| crystal | symmetry | system | theory | result |
|---|---|---|---|---|
| ordered Sc3Al0.5Ga0.5Si2 | C2/m | +1.6% biaxial strain in the (001) plane | PET-OMAD-S (machine-learned potential) | lowest Γ-point phonon frequency excluding acoustic modes (imaginary reported as negative) 89.29 cm^-1 |
| CdZn2STe2 | I-4m2 | - | r2SCAN meta-GGA | lowest Γ-point phonon frequency excluding acoustic modes (imaginary reported as negative) 39.35 cm^-1 |
| CsCd2 | Imma | - | DFT-LDA | lowest Γ-point phonon frequency excluding acoustic modes (imaginary reported as negative) 31.48 cm^-1 |
| CaMgVI6 | P312 | +2% biaxial strain in the (0001) plane, other dimensions held | HSE06+D3 | lowest Γ-point phonon frequency excluding acoustic modes (imaginary reported as negative) 45.05 cm^-1 |
| CsRbBr2F2 | I4mm | - | PET-MAD-S 1.6 (machine-learned potential) | lowest Γ-point phonon frequency excluding acoustic modes (imaginary reported as negative) 38.85 cm^-1 |
| PbBiVO5 | P-1 | -1.5% uniaxial strain along [001] | DFT (PBEsol) | lowest Γ-point phonon frequency excluding acoustic modes (imaginary reported as negative) 45.78 cm^-1; direction-averaged optical dielectric constant 5.362; mean long-wavelength refractive index 2.316 |
| BaMgO2 | P4/nmm | - | DFT (PBEsol) | lowest Γ-point phonon frequency excluding acoustic modes (imaginary reported as negative) 80.35 cm^-1; direction-averaged optical dielectric constant 4.050; mean long-wavelength refractive index 2.013; n_e − n_o 0.068 |
| BiSbTe2Cl2 | Pm | - | optB88-vdW | lowest Γ-point phonon frequency excluding acoustic modes (imaginary reported as negative) 51.14 cm^-1 |